Simulation summary

Compound & Symmetry & Functional & Result \\
\hline
Sn2Ni4Ca & I4/mcm, tetragonal & AM05 & density of states within about 0.4 eV of the Fermi level 0.712 states/eV per atom \\
ordered Al0.75Ga0.25As & P-43m, cubic & PBEsol & formation energy -0.4 eV per atom \\